## a free-standing (100) film of 6 cation layers cut from polar orthorhombic (Pca21) HfO2, polar axis c, at -1.5% biaxial strain, bare
r2SCAN+rVV10 results
remark: not checked against measurements; the k-mesh can miss a band edge
mean electron affinity χ of the two faces, referenced to the bulk conduction band minimum: 3.15 eV

## the gas-phase dissociative ionization e⁻ + ReO3Me → ReO3 + CH3⁺ + 2 e⁻
r2SCAN-D4//ωB97X-D3(BJ) results
remark: not checked against measurements
thermodynamic threshold energy at 0 K: 13.55 eV

## amorphous indium gallium zinc oxide with an atomic ratio of In:Ga:Zn = 1:3:6, O atom (bonded to 1 In, 1 Ga and 1 Zn; 3.93 Å from the defect) at interstitial H (charge +1; as a hydroxyl; nearest metals Zn at 2.4 Å, Ga at 2.5 Å, Zn at 2.6 Å, Zn at 2.8 Å and Zn at 2.9 Å)
r2SCAN results
remark: such values missed their lab check; a learned potential made the glass; the sign means little, as η is near 1
¹⁷O quadrupole coupling constant (C_Q): 4.79 MHz
ηQ: 0.97

## first transition state in the aqueous cleavage of the Si-N bond of Si(NH2)3-NHSiH3 (a cluster model of silicon nitride) by F⁻, 3 further explicit waters, etchant at 1 mol/L, associative path; at this point: Si-F forms
ωB97M-V/SMD//B3LYP-D4 results
Wiberg bond index of the Si–N bond to the leaving group: 0.75
q_IAO(central Si): 1.73 e
q_IAO(leaving N): -1.19 e
WBI(Si–F, forming): 0.15